transition-state theory on ωB97M-V//r2SCAN+rVV10 gives the reaction O-H* + Hf(OiPr)4 → O-Hf(OiPr)3* + iPrOH (Hf(OiPr)4 = tetraisopropoxohafnium) on a-HfO2 with a surface OH coverage of 6.7 per nm² (10 Pa gas pressure, 2.39 nm² cell) (remark: not checked against measurements; one patch of a glass that a learned potential made) an Ea,des of the gaseous product at 250 °C (Arrhenius) of 0.83 eV and a lg(k_des/s⁻¹) for gaseous product desorption, T = 250 °C of 9.4.